Simulation summary

r2SCAN run on Ga7BAs8 in Pm, No. 6 finished: average of the 4 shortest interatomic distances from the B site = 2.136 angstrom
PBE run on SnGeSeTe in R3m, No. 160 finished: cell parameter a = 4.249 angstrom, lattice parameter c = 21.74 angstrom, volumetric mass density = 5.831 g/cc, avg. NN distance r_NN = 2.870 angstrom, smallest first-neighbour distance of tellurium = 2.873 angstrom, longest center-to-vertex distance in the Te coordination polyhedron = 2.873 angstrom
PBE run on LaAlO3 in I4/mcm, +3% uniaxial strain along [001] finished: cell parameter a = 5.338 angstrom, lattice parameter c = 7.892 angstrom, volumetric mass density = 6.318 g/cc, avg. NN distance r_NN = 2.048 angstrom, smallest first-neighbour distance of lanthanum = 2.548 angstrom, longest center-to-vertex distance in the La coordination polyhedron = 2.927 angstrom; vs expt.: unstrained LaAlO3 (pseudocubic perovskite, R-3c): density 6.51 g/cm³ (single crystal, 298 K)
PBE run on Sn3Si2GeO12 in P2, No. 3 (remark: without LO-TO splitting) finished: highest optical phonon frequency at Γ = 979 1/cm